First-principles data

RPBE//r2SCAN+rVV10 run on Rh(111) slab, initially bare, with O surface coverage of 16.1 atoms per square nanometre, removal of one surface atom as RhO2(g), 0.75 nm² cell (remark: not checked against measurements; an upper bound; its electronic state is in doubt; r2SCAN+rVV10's magnetism here may be an artefact) finished: removal energy (at the easiest site found, with any ligands taken from the surface) = 1.44 eV
rev-vdW-DF2//r2SCAN+rVV10 run on Si0.5Ge0.5(100)-(2×1), with one H on each dimer atom, after adsorbing 2.4 HCl per nm², removal of one surface atom as SiCl3(g), 1.23 nm² cell (remark: not checked against measurements; a rebuilt layer, which a real surface needn't reach; an upper bound; one random arrangement of the alloy) finished: removal energy (at the easiest site found, with any ligands taken from the surface) = 2.92 eV